Computed values

Cu4SnBi [No. 216] by PET-MAD-S 1.6 (machine-learned potential) → G_VRH 16.26 GPa, polycrystalline Young's modulus (Hill) 46.05 GPa, C11 102.3 GPa, C12 86.54 GPa, C44 26.28 GPa, Voigt-Reuss-Hill Poisson ratio ν_VRH 0.416
Cd5NiO6 [No. 12] by PET-OMat-S (machine-learned potential) (remark: without LO-TO splitting) → highest Γ-point phonon frequency 443 1/cm
Fe2Ni2Al [No. 166] by PBEsol+DMFT → largest local d moment surviving at long times in the paramagnet 2.208 Bohr magnetons, max. d-shell μ_inst 2.535 Bohr magnetons
K2CaH3F [Immm], +0.5% biaxial strain in the (001) plane by r2SCAN meta-GGA → V/N 19.5 Å³ per atom